DFT results

With r2SCAN+rVV10, we obtain for PdB<sub>2</sub>O<sub>4</sub> [I-42d] a bulk modulus K of 209 GPa.
Calculations on the (021) surface of Sc5Os4Ga [Cmmm] with r²SCAN yield an E<sub>vac</sub> − E<sub>F</sub> of 3.56 eV.
Calculations on Mg<sub>5</sub>Bi<sub>2</sub>Se<sub>2</sub> [I-42d] with r2SCAN+rVV10 yield a bulk modulus K of 42 GPa.
With r²SCAN, we obtain for Li<sub>5</sub>Nb<sub>8</sub>O<sub>16</sub> [P-3m1] a bulk modulus K of 108 GPa.
Calculations on ZnMnTeO<sub>6</sub> [P312] with r²SCAN yield a volume per atom of 10.7 Å³ per atom.
With GGA-PBEsol, we obtain for the Mg<sub>2</sub>RhPt<sub>2</sub> (110) surface [I4/mmm] an E<sub>vac</sub> − E<sub>F</sub> of 4.42 eV.
With r²SCAN, we obtain for Sc8Zr7N6 [R-3m] a volume per atom of 16.7 Å³ per atom.
With DD-r2SCANH with spin-orbit coupling, we obtain for AgCu2TaS4 [P-42m] a calculated band gap E<sub>g</sub> of 3.21 eV.
With r²SCAN, we obtain for Y5AgAlBi [Fmmm] a density ρ of 5.92 g/cm^3, an E<sub>hull</sub> (compound itself excluded from the hull) of 14 meV atom⁻¹, a crystal binding energy relative to isolated atoms of 4.17 eV per atom and a DOS at E<sub>F</sub> of 0.73 per eV per atom.
Calculations on Ba2SrAl2As2P2 [C2/c] with r²SCAN yield a density ρ of 4.18 g/cm^3 and a crystal binding energy relative to isolated atoms of 4.05 eV per atom.
With r²SCAN, we obtain for the neutral O vacancy in La<sub>2</sub>AlRuO<sub>6</sub> [P2<sub>1</sub>/c] a change in net magnetic moment per vacancy of 0.00 μ_B.
With r²SCAN, we obtain for the (010) surface of MnTaO2N [Cc] a molecular H<sub>2</sub> adsorption energy (DFT, r2SCAN) of -0.22 eV.